| compound | symmetry | theory | bulk modulus [GPa] |
|---|---|---|---|
| Ti4Cr2Ge5 | Ibam, no. 72 | r²SCAN | 120 |
| Y2NiSn6 | Amm2, no. 38 | r²SCAN | 71 |
| Mg6RuO8 | Fm-3m | r²SCAN | 145 |
| CoAs2O6 | P-31m, no. 162 | r2SCAN+U | 169 |
| Zr2TcAl3 | P63/mmc | r²SCAN | 143 |
| TiMn6Al5 | Immm | r²SCAN | 94 |
| CoPb2 | I4/mcm, no. 140 | r²SCAN | 53 |
| LaMoO3 | Pnma, no. 62 | r2SCAN+U | 177 |
| Bi2FeGaO6 | P1, no. 1 | r²SCAN | 81 |
| Co21Ga2B6 | Fm-3m, no. 225 | r²SCAN | 239 |
| Sc5SbTe5 | C2/m, no. 12 | r²SCAN | 56 |
| PbNb6S8 | P-3, no. 147 | r²SCAN | 106 |
| CuInTeS | I212121, no. 24 | r2SCAN+rVV10 | 62 |
| Sc5Ni2Sb | I4/mcm | r²SCAN | 80 |
| Na4LiH5 | Immm, no. 71 | r²SCAN | 26 |
| In2SnS | I-42d, no. 122 | r2SCAN+rVV10 | 46 |